DFT results

| Compound | System | Theory | Remark | Quadrupole coupling C_Q of ¹¹⁵In [MHz] |
|---|---|---|---|---|
| underdense amorphous InGaZnO4 of density 4.75 g/cm³ | In atom (bonded to 5 O at 2.04 to 2.22 Å), pristine, quenched model 5 | HSE06 on r²SCAN geometries | such values missed their lab check, which had only other elements; a learned potential made the glass | 150 |